DFT results

At the DFT-HSE06 level, a Mn atom occupying a Mg lattice site in orthorhombic Mg2GeSiN4 [Pmn21, orthorhombic] shows a transition level above valence band (+2/+1) of 0.10 eV, a transition level below conduction band (+2/+1) of 3.87 eV, a transition level above valence band (+1/0) of 0.91 eV and a transition level below conduction band (+1/0) of 3.06 eV.